Nd2InGe2 (space group P4/mbm) was studied in PBEsol, harmonic, where its germanium mean force constant ⟨F⟩ calculated with PBEsol equals 99 N/m.